Simulation summary

crystal & space group & method & remark & result \\
\hline
RbK2TiBr6 & P1 & r²SCAN+U+rVV10 & - & shortest Ti–Br distance 2.60 angstrom; shortest K–Br distance 3.20 angstrom; shortest Rb–Br distance 3.25 angstrom \\
Tl$_{2}$CdGeBr$_{6}$ & R3 & HSE06 & - & theoretical minimum direct band gap 3.00 eV; theoretical band gap with SOC 2.36 eV; theoretical smallest same-k valence-to-conduction gap with SOC 2.96 eV \\
La$_{4}$Ce$_{3}$NdN$_{8}$ & R-3m & r2SCAN & 4f levels left out & theoretical energy band gap 0.00 eV \\
ScFe$_{4}$As$_{12}$ & Im-3 & r2SCAN & - & number of 3d electrons per scandium atom in filled states 1.8; DOS-weighted average of E − E$_{F}$ over occupied Sc 3d states -2.47 eV; number of 3d electrons per iron atom in filled states 7.0; DOS-weighted average of E − E$_{F}$ over occupied Fe 3d states -1.66 eV; number of 4s electrons per arsenic atom in filled states 1.7; DOS-weighted average of E − E$_{F}$ over occupied As 4s states -10.94 eV \\
NiPt$_{3}$ & Cmmm & r2SCAN & - & size of the spin moment per nickel atom with spin-orbit interaction included 1.09 Bohr magnetons; size of the spin moment per platinum atom with spin-orbit interaction included 0.18 Bohr magnetons; net spin moment with SOC 1.54 μB per formula unit \\
Rb$_{2}$Co$_{2}$RhS$_{4}$ & Fmmm & r2SCAN & - & density of states effective mass for electrons 1.2 m_e; conduction band effective density of states N$_{c}$ at room temperature 3.4e+19 cm^-3; ΔE to next CB (same spin) 0.51 eV; exchange splitting between the conduction band minima of the two spin channels 0.46 eV; effective mass of a hole (m*$_{h}$) 3.8 m_e; m$_{h}$* (DOS) 4.0 m_e \\
Pd$_{2}$TiTe$_{6}$ & C2/m & HSE06 & - & theoretical energy band gap 0.00 eV \\
Zn$_{3}$SiAs$_{4}$ & Pmn2$_{1}$ & r2SCAN & - & number of 3d electrons per zinc atom in filled states 10; DOS-weighted average of E − E$_{F}$ over occupied Zn 3d states -6.71 eV; number of 3p electrons per silicon atom in filled states 2.4; number of 4s electrons per arsenic atom in filled states 1.7; DOS-weighted average of E − E$_{F}$ over occupied As 4s states -10.50 eV; number of 4p electrons per arsenic atom in filled states 4.1 \\